According to r²SCAN, GaN (P63mc) with Se on 2.08% of the N sites (9.2×10²⁰ cm⁻³) (periodic array of neutral dopants, at the undoped r2SCAN lattice, no spin-orbit coupling) (remark: not checked against measurements) has a VBM energy of the doped crystal relative to the pristine VBM, after alignment at the host cores of -0.013 eV, a Bloch spectral weight of the VB edge of 98 %, a Se contribution to the valence band maximum of 2.1 %, an energy shift of the bottom of the conduction band on doping, with the cores of the host atoms lined up of -0.017 eV, a Bloch character retained by the conduction band edge of 97 % and an atom-projected weight of Se at the conduction band edge E$_C$ of 0.6 %. At the LAK on r²SCAN geometries level, Ga-doped InAs (F-43m, 6.25% of In sites substituted, 1.1×10²¹ cm⁻³) (without spin-orbit coupling, r2SCAN+rVV10 cell size and shape kept as before doping, periodically spaced neutral dopants) (remark: not checked against measurements) shows a VBM energy of the doped crystal relative to the pristine VBM, after alignment at the host cores of -0.010 eV, a Bloch spectral weight of the VB edge of 99 %, a Ga contribution to the valence band maximum of 1.1 %, an energy shift of the bottom of the conduction band on doping, with the cores of the host atoms lined up of -0.067 eV, a Bloch character retained by the conduction band edge of 99 % and an atom-projected weight of Ga at the conduction band edge E$_C$ of 3.9 %. According to TASK on r²SCAN geometries, 3C-SiC (F-43m) with P on 3.7% of the Si sites (1.8×10²¹ cm⁻³) (periodic array of neutral dopants, at the undoped r2SCAN lattice, no spin-orbit coupling) (remark: not checked against measurements) has a VBM energy of the doped crystal relative to the pristine VBM, after alignment at the host cores of -0.059 eV, a Bloch spectral weight of the VB edge of 98 %, a P contribution to the valence band maximum of 0.8 %, an energy shift of the bottom of the conduction band on doping, with the cores of the host atoms lined up of -0.120 eV, a Bloch character retained by the conduction band edge of 99 % and an atom-projected weight of P at the conduction band edge E$_C$ of 5.8 %. At the HSE06 on r²SCAN geometries level, SiGe (F-43m) with Tl on 6.25% of the Ge sites (1.5×10²¹ cm⁻³) (ordered alloy, periodic array of neutral dopants, at the undoped r2SCAN lattice, no spin-orbit coupling) (remark: not checked against measurements) shows a VBM energy of the doped crystal relative to the pristine VBM, after alignment at the host cores of 0.311 eV, a Bloch spectral weight of the VB edge of 86 %, a Tl contribution to the valence band maximum of 9.0 %, an energy shift of the bottom of the conduction band on doping, with the cores of the host atoms lined up of 0.092 eV, a Bloch character retained by the conduction band edge of 97 % and an atom-projected weight of Tl at the conduction band edge E$_C$ of 3.4 %.